First-principles data

half-Heusler ScPtSb; DFT (r2SCAN); density ρ 9.38 g cm⁻³; ΔE vs. competing phases -265 meV/atom; cohesive energy Ec 5.37 eV/atom
Hf4 O1 Zn2 (C2/m, monoclinic); DFT (r2SCAN); density ρ 12.21 g cm⁻³; ΔE vs. competing phases 39 meV/atom; cohesive energy Ec 5.45 eV/atom; density of states at the Fermi energy 0.63 per eV per atom
gugiaite (Ca₂BeSi₂O₇); DFT (r2SCAN); density ρ 3.12 g cm⁻³; ΔE vs. competing phases -11 meV/atom; cohesive energy Ec 6.34 eV/atom [observed: density 3.113 g/cm³ (gugiaite)]
Cr2 Li3 O6 V1 (C2/m, monoclinic); r²SCAN+U; density ρ 4.27 g cm⁻³; ΔE vs. competing phases 2 meV/atom